When a substrate-free ZrO2 film 6 cation layers thick, cut parallel to the (100) plane of the monoclinic P21/c crystal (ε∥ = -3% (biaxial), no surface passivation) is calculated with one-shot HSE06 on r2SCAN+rVV10 orbitals and geometries (remark: not checked against measurements; the k-mesh can miss a band edge), the ionisation energy (mean of both faces) is 8.29 eV, the electron affinity (mean of both faces) is 2.85 eV and the computed band gap (counting any surface states) is 5.43 eV. When a freestanding (211)-oriented antipolar Pbca HfO2 thin film with a thickness of 5 cation layers (indexed using lattice parameters 10.0, 5.2 and 5.0 Å, applied biaxial strain of +1.5%, nothing adsorbed) is calculated with r2SCAN+rVV10 (remark: not checked against measurements; the k-mesh can miss a band edge), the ionisation energy (mean of both faces) is 6.97 eV, the electron affinity (mean of both faces) is 2.67 eV and the computed band gap (counting any surface states) is 4.30 eV.